How well do first-principles methods describe B32 LiIn?

### C12
| source | value | notes |
|---|---|---|
| measured | 41.69 GPa | single crystal, 293 K, ultrasonic |
| HSE06+D3 | 42.3 GPa | calculated |
| optB88-vdW | 33.1 GPa | calculated |
| revPBE | 29.2 GPa | calculated |
| DFT-PBEsol | 36.1 GPa | calculated |
| B3LYP | 31 GPa | calculated |
| DFT-r2SCAN | 34.6 GPa | calculated |
| AM05 | 34.7 GPa | calculated |
| r2SCAN+rVV10 | 36.2 GPa | calculated |
| vdW-DF-cx | 34.5 GPa | calculated |
| DFT-HSE06 | 34.6 GPa | calculated |
| DFT-PBE | 32.3 GPa | calculated |
| DFT (LDA) | 40.4 GPa | calculated |
| PBE0 | 36.3 GPa | calculated |
| r2SCAN0 | 34.7 GPa | calculated |